{"compound": "amorphous 2:3:1 indium-gallium-zinc oxide", "system": "Ga atom (neighbours O at 1.84, 1.86 and 1.92 Å; nearest metal In at 2.90 Å; 1.9 Å from the defect) with the most spin in its sphere at an O vacancy holding one H (charge 0; as H on metal; the missing O was bonded to 1 In and 2 Ga; nearest metals In at 1.8 Å, Ga at 1.9 Å, Ga at 2.4 Å, Zn at 2.8 Å and In at 3.0 Å)", "method": "HSE06 on r2SCAN geometries", "remark": "a learned potential made the glass; this form is never the stable one in HSE06", "net s spin on the atom (in its PAW sphere) [electrons]": 0.083, "net p spin on the atom (in its PAW sphere) [electrons]": 0.085, "net d spin on the atom (in its PAW sphere) [electrons]": 0.009}
{"compound": "amorphous 1:1:4 indium-gallium-zinc oxide", "system": "O atom (neighbours Zn at 1.95 Å (which has 3 O), Zn at 1.98 Å (4 O), Zn at 1.99 Å (4 O), In at 2.24 Å (6 O); 3.02 Å from the defect) at an O vacancy (charge +1; the missing O was bonded to 1 In and 2 Zn; nearest metals Zn at 1.6 Å, Zn at 1.7 Å, Zn at 2.7 Å, In at 3.0 Å and In at 3.1 Å)", "method": "DFT (r2SCAN)", "remark": "a learned potential made the glass; it may ionize in a larger cell; this form is never the stable one in HSE06", "net s spin on the atom (in its PAW sphere) [electrons]": 0.008, "net p spin on the atom (in its PAW sphere) [electrons]": 0.059}